## indium gallium oxide (amorphous, 1 In per 5 Ga), O atom (neighbours Ga at 1.86 Å (which has 4 O), Ga at 1.91 Å (4 O), Ga at 2.03 Å (4 O); 1.69 Å from the defect) at an O vacancy (charge +2; the missing O was bonded to 3 Ga; nearest metals Ga at 2.2 Å, Ga at 2.3 Å, Ga at 2.3 Å, Ga at 3.4 Å and In at 3.4 Å), smeared by 1 eV, energy axis anchored to the peak position measured for ZnO
LAK with a full core hole on r2SCAN geometries results
remark: such values missed their lab check; a learned potential made the glass
oxygen K-edge photoabsorption onset (defined by σ reaching 0.25 Mb): 532.68 eV
centroid energy of the O K-edge absorption spectrum between 528 and 548 eV: 538.53 eV
E$_{peak}$ (O K-edge XAS, peak 1 of 2): 533.8 eV
O K-edge photoabsorption peak location (no. 2 of 2): 545.3 eV

## YF3(010), ligand transfer F* + AlCl(CH3)2 → Cl* + AlF(CH3)2, which hands Cl to a top Y atom (originally bonded to 8 F), 1.66 nm² cell
r2SCAN+rVV10 results
Cl-Y distance of the newly formed bond in the product: 2.74 Å